DFT results

We ran Tersoff (force field) on zinc-blende SiGe (F-43m) (-2.25% biaxial strain in the (001) plane) and found that its softest optical mode frequency at q = 0 (negative if unstable) is 447.8 cm^-1.

We ran PBE+D3 on In2GaAlSb4 (P-4m2) and found that its softest optical mode frequency at q = 0 (negative if unstable) is -118.4 cm^-1.